At the GGA-PBE level, BiPt2O4 in I41/a, No. 88 shows a net spin moment of 0.0 μB per atom.
At the r²SCAN level, EuPSO7 in P1, No. 1 (remark: the magnetic order is undecided) shows a net spin moment of 0.6 μB per atom.
At the GGA-PBEsol level, LaScNi4 in F-43m, No. 216 shows a net spin moment of 0.0 μB per atom.
At the r²SCAN level, Ni2Mn3O8 in R3m, No. 160 shows a net spin moment of 0.0 μB per atom.
At the r²SCAN level, K4Ni3O6 in C2/m, No. 12 shows a net spin moment of 0.2 μB per atom.
According to r²SCAN, TbRhBi in F-43m, No. 216 (remark: 4f moments left out) has a net spin moment of 0.0 μB per atom.
At the r2SCAN+rVV10 level, CsCoFeSe3 in Ama2, No. 40 shows a net spin moment of 0.0 μB per atom.
At the HSE level, Cs3(NO2)2(N3) in Imm2, No. 44 shows a net spin moment of 0.0 μB per atom.
At the GGA-PBE level, Sc7Sn in P-6m2, No. 187 shows a net spin moment of 0.1 μB per atom.
According to GGA-PBE, Li4YScSi4 in P4/mmm has a net spin moment of 0.0 μB per atom.
According to r2SCAN+rVV10, RbKAuAs in Pmmn, No. 59 has a net spin moment of 0.0 μB per atom.
At the GGA-PBE level, Cs3AsO4 in Pmmn, No. 59 shows a net spin moment of 0.0 μB per atom.